| Formula | Case | Theory | Ionization energy [eV] |
|---|---|---|---|
| erlichmanite (OsS<sub>2</sub>) | (001) face, 5.7 Å film | GGA-PBE | 4.9 |